DFT results

Crystal  Symmetry  Method  Result
anti-Th3P4-type Gd₄Sb₃  -  r²SCAN+rVV10  mean Bader basin volume (Gd) 20.6 Å³; mean Bader basin volume (Sb) 38.8 Å³
calcium diazide  Fddd, no. 70  r2SCAN  mean Bader basin volume (Ca) 12.4 Å³; mean Bader basin volume (N) 13.3 Å³
C₈H₁₀N₁₄O₄  P1̄, no. 2  r²SCAN+rVV10  mean Bader basin volume (C) 7.9 Å³; mean Bader basin volume (H) 3.7 Å³; mean Bader basin volume (O) 16.3 Å³; mean Bader basin volume (N) 12.4 Å³
CsAuThTe₃ (cesium gold thorium telluride)  Cmcm, no. 63  r²SCAN+rVV10  mean Bader basin volume (Cs) 38.1 Å³; mean Bader basin volume (Au) 26.9 Å³; mean Bader basin volume (Th) 23.2 Å³; mean Bader basin volume (Te) 43.0 Å³
LaPaGe2O8  I-4m2  r2SCAN  mean Bader basin volume (La) 16.9 Å³; mean Bader basin volume (Pa) 15.1 Å³; mean Bader basin volume (Ge) 8.2 Å³; mean Bader basin volume (O) 15.0 Å³
intermetallic Nb₅Ir  Cmmm, no. 65  r2SCAN  mean Bader basin volume (Nb) 16.0 Å³; mean Bader basin volume (Ir) 23.1 Å³
intermetallic Pd₅PtZn₆  Immm, no. 71  r2SCAN  mean Bader basin volume (Pd) 16.5 Å³; mean Bader basin volume (Pt) 19.1 Å³; mean Bader basin volume (Zn) 10.9 Å³
intermetallic FeRh₅Zn₂  I4/mmm, no. 139  r2SCAN  mean Bader basin volume (Fe) 9.9 Å³; mean Bader basin volume (Rh) 15.2 Å³; mean Bader basin volume (Zn) 10.8 Å³
Ba₄AgI₂Br  P2/m, no. 10  r²SCAN+rVV10  mean Bader basin volume (Ag) 51.0 Å³; mean Bader basin volume (Ba) 32.3 Å³; mean Bader basin volume (I) 52.3 Å³; mean Bader basin volume (Br) 40.0 Å³
Ca2AuZnN  P21/m  r2SCAN  mean Bader basin volume (Ca) 13.7 Å³; mean Bader basin volume (Au) 35.9 Å³; mean Bader basin volume (Zn) 15.2 Å³; mean Bader basin volume (N) 17.8 Å³
Sr₂Ni₅Ge₄ (strontium nickel germanide)  Fmmm, no. 69  r2SCAN  mean Bader basin volume (Sr) 18.4 Å³; mean Bader basin volume (Ni) 15.5 Å³; mean Bader basin volume (Ge) 18.7 Å³
MgZrAs (magnesium zirconium arsenide)  P4/nmm, no. 129  r2SCAN  mean Bader basin volume (Mg) 6.9 Å³; mean Bader basin volume (Zr) 22.2 Å³; mean Bader basin volume (As) 29.0 Å³
C₁₄H₈Cl₂N₄O₂  C2/m, no. 12  r²SCAN+rVV10  mean Bader basin volume (C) 9.1 Å³; mean Bader basin volume (H) 6.1 Å³; mean Bader basin volume (O) 14.3 Å³; mean Bader basin volume (N) 16.3 Å³; mean Bader basin volume (Cl) 31.5 Å³
K3LaSc2Te6  C2/m  r²SCAN+rVV10  mean Bader basin volume (K) 22.4 Å³; mean Bader basin volume (La) 23.3 Å³; mean Bader basin volume (Sc) 12.3 Å³; mean Bader basin volume (Te) 49.2 Å³
LaAgZnAs₂ (lanthanum silver zinc arsenide)  P3m1, no. 156  r2SCAN  mean Bader basin volume (La) 22.1 Å³; mean Bader basin volume (Ag) 20.9 Å³; mean Bader basin volume (Zn) 16.2 Å³; mean Bader basin volume (As) 27.4 Å³
intermetallic Sc₂Pt₂InAl₃  Cm, no. 8  r2SCAN  mean Bader basin volume (Sc) 11.8 Å³; mean Bader basin volume (Pt) 33.1 Å³; mean Bader basin volume (In) 22.9 Å³; mean Bader basin volume (Al) 10.6 Å³
KSrFeCmO₆  F4̄3m, no. 216  r²SCAN+U  mean Bader basin volume (K) 16.0 Å³; mean Bader basin volume (Sr) 16.8 Å³; mean Bader basin volume (Fe) 7.0 Å³; mean Bader basin volume (Cm) 13.5 Å³; mean Bader basin volume (O) 13.2 Å³
Fr₂NiPo₂  Immm, no. 71  r²SCAN+rVV10  mean Bader basin volume (Fr) 44.0 Å³; mean Bader basin volume (Ni) 20.0 Å³; mean Bader basin volume (Po) 46.6 Å³
YHf₅N₆ (yttrium hafnium nitride)  C2/m, no. 12  r2SCAN  mean Bader basin volume (Y) 11.9 Å³; mean Bader basin volume (Hf) 11.3 Å³; mean Bader basin volume (N) 12.6 Å³
C₁₂H₁₀N₁₀Zn  P1̄, no. 2  r²SCAN+rVV10  mean Bader basin volume (Zn) 11.5 Å³; mean Bader basin volume (C) 10.2 Å³; mean Bader basin volume (N) 14.4 Å³; mean Bader basin volume (H) 5.7 Å³
intermetallic NiPt₃Ag₂  P3̄m1, no. 164  r2SCAN  mean Bader basin volume (Ni) 10.4 Å³; mean Bader basin volume (Pt) 17.1 Å³; mean Bader basin volume (Ag) 14.8 Å³
Na₂SnSiS₄  Pmn2₁, no. 31  r²SCAN+rVV10  mean Bader basin volume (Na) 9.6 Å³; mean Bader basin volume (Sn) 28.6 Å³; mean Bader basin volume (Si) 5.9 Å³; mean Bader basin volume (S) 34.5 Å³
Sc₂O₂Te  P6₃/mmc, no. 194  r2SCAN  mean Bader basin volume (Sc) 9.6 Å³; mean Bader basin volume (O) 13.9 Å³; mean Bader basin volume (Te) 32.4 Å³
intermetallic Ca₅Ag₂Cd  I4/mcm, no. 140  r2SCAN  mean Bader basin volume (Ca) 18.3 Å³; mean Bader basin volume (Ag) 42.7 Å³; mean Bader basin volume (Cd) 66.2 Å³
intermetallic PdAu₈Sn₂  Immm, no. 71  r2SCAN  mean Bader basin volume (Pd) 15.6 Å³; mean Bader basin volume (Au) 19.5 Å³; mean Bader basin volume (Sn) 19.1 Å³
H10B2N2  Pc  r²SCAN+rVV10  mean Bader basin volume (N) 13.5 Å³; mean Bader basin volume (H) 6.8 Å³; mean Bader basin volume (B) 2.7 Å³
Sr₂Ru₂Ge₂N  C2/m, no. 12  r2SCAN  mean Bader basin volume (Sr) 18.7 Å³; mean Bader basin volume (Ru) 20.4 Å³; mean Bader basin volume (Ge) 24.7 Å³; mean Bader basin volume (N) 13.4 Å³
intermetallic CaY₂Zn₂  P4/mbm, no. 127  r2SCAN  mean Bader basin volume (Ca) 17.1 Å³; mean Bader basin volume (Y) 21.9 Å³; mean Bader basin volume (Zn) 34.7 Å³
NaLi₃(NH₂)₄  I4̄, no. 82  r2SCAN  mean Bader basin volume (Na) 9.9 Å³; mean Bader basin volume (Li) 3.2 Å³; mean Bader basin volume (N) 20.4 Å³; mean Bader basin volume (H) 5.2 Å³
Pd₅SbAs  P4/mmm, no. 123  r2SCAN  mean Bader basin volume (Pd) 16.5 Å³; mean Bader basin volume (Sb) 18.0 Å³; mean Bader basin volume (As) 14.4 Å³
Sr₂NiScPO₃  P4/nmm, no. 129  r2SCAN  mean Bader basin volume (Sr) 17.1 Å³; mean Bader basin volume (Ni) 12.8 Å³; mean Bader basin volume (Sc) 8.6 Å³; mean Bader basin volume (P) 22.5 Å³; mean Bader basin volume (O) 15.3 Å³
CrUS₃ (chromium uranium sulfide)  Pnma, no. 62  r2SCAN  mean Bader basin volume (Cr) 10.3 Å³; mean Bader basin volume (U) 19.3 Å³; mean Bader basin volume (S) 23.1 Å³